With ωB97M-V//r2SCAN+rVV10, we obtain for a full inhibitor layer of dichlorodimethylsilane (bound by SiMe2Cl2 + H* → SiC2H6Cl* + HCl) on a-Al₂O₃ with a surface OH coverage of 7.2 per nm² (lateral cell area 1.11 nm², 3.6 molecules per square nanometre) (remark: r2SCAN+rVV10 missed its lab check on layers' densities and losses; one patch of a glass that a learned potential made; the slab has a lower form) a mean per-molecule reaction energy (ΔE) of -0.55 eV and a reaction energy for re-adsorption of the most weakly bound molecule of -0.15 eV.